DFT results

[B3LYP-D4/C-PCM with no outer waters] [Hf(C7H5O2)(OH)3(H2O)2](aq), distorted pentagonal bipyramidal, singlet, ligand bound by 2 carboxyl O; ligand, in any protonation state: benzoate: max. harmonic vib. freq. = 3834 1/cm
[rev-vdW-DF2] reaction MoO2(acac)2* → MoO2(acac)* + acac* on Mo(321) precovered with 16.2 B per nm², 1.67 nm² cell, acac: acetylacetonate (remark: the barrier may be too high, as the path starts above the reactants' lowest state): dTS(Mo-O), breaking bond = 2.32 angstrom, abs(ν_imag) at the TS, rigid slab = 93 1/cm, Bader charge on the adsorbate in the transition state (net) = -1.67 e, zero-point vibrational energy correction to the forward reaction barrier = -0.02 eV
[r2SCAN+rVV10] GeSe (amorphous), reaction Ge-Ge + NH3 → Ge-NH2 + H-Ge of one molecule with one Ge-Ge bond, scission of a representative 2.64 Å Ge–Ge bond, attacked end attached to 2 Se and 1 Ge, leaving end to 2 Se and 2 Ge at 109°, 111° and 131° relative to the scissile bond (remark: barely checked against measurements; a learned potential made the glass; other bonds change too; probably about 0.2 eV too low, to judge by coupled cluster on molecules; includes a lasting rearrangement of the glass): ETS (vs. free gas + empty glass) = 2.30 eV
[harmonic transition-state theory on RPBE//rev-vdW-DF2] AlClF2_ads → AlF2_ads + Cl_ads on aluminum-terminated Ni2Al3(10-11): decadic logarithm of the forward rate coefficient in s⁻¹ at 200 °C = 8.7, decadic logarithm of the forward rate coefficient in s⁻¹ at 300 °C = 9.5, decadic logarithm of the forward rate coefficient in s⁻¹ at 400 °C = 10.1, log10 of the reverse rate constant in s⁻¹ at 300 °C, per site at unit coverages = 10.0, reactive sticking coefficient at 300 °C (log10) = 0.0
[LDA on r2SCAN+rVV10 geometries] a free-standing (100) film of 7 cation layers cut from rock salt (Fm-3m) MgO, 3×3 cell, bare, doped with 1 Zn for Mg per 79 Å² cell, dopants in the outermost cation layer (remark: the same calculation in r2SCAN+rVV10 missed its lab check): segregation energy relative to the film centre, negative if favourable = -0.159 eV per Zn
[r2SCAN meta-GGA] alpha-aluminum(III) oxide, aluminum-site copper, spin state with total moment 1 μB for defect charge -1 and 0 μB for defect charge -2 (remark: such values missed their lab check): Franck–Condon shift dFC in charge state -1, from the geometry of charge state -2 = 1.56 eV, HR factor, q = -1, starting at the q = -2 geometry = 41, ħΩ (charge -1, -1/-2 configuration coordinate) = 31 meV, Franck–Condon shift dFC in charge state -2, from the geometry of charge state -1 = 1.50 eV, HR factor, q = -2, starting at the q = -1 geometry = 50, ħΩ (charge -2, -1/-2 configuration coordinate) = 24 meV
[RPBE-D3//r2SCAN+rVV10] W(NtBu)2(NMe2)2 adsorbed on bare GaN(10-10), intact molecule, surface coverage 0.55 nm^-2 (remark: not checked against measurements): adsorption energy, negative when adsorption is favourable = -3.67 eV
[r2SCAN on HSE06 geometries] C (carbon) (Fd-3m, #227), nitrogen–magnesium defect pair (N_C–Mg_C), charge 0, spin 1/2, about Cs symmetry, nucleus: C with 4 C at 1.52 to 1.55 Å, 2.29 Å from the atom with the most spin: integrated spin magnetization in the atom's Voronoi volume = 0.039 electrons